First-principles data

When a free-standing (011) film of 8 cation layers cut from antipolar orthorhombic (Pbca) Hf0.5Zr0.5O2 (indexed on a 10.0 × 5.2 × 5.1 Å cell, Hf and Zr in alternate planes, with 6 H2O taken up on each face per 73 Å² cell) is calculated with r2SCAN+rVV10 (remark: not checked against measurements; some molecules are loosely bound and turn easily; sensitive to the arrangement of H), the relative change in interlayer spacing from the bulk value for cation layers 7 and 8 (layer 1 at the face with the higher vacuum level) is -2.6 %.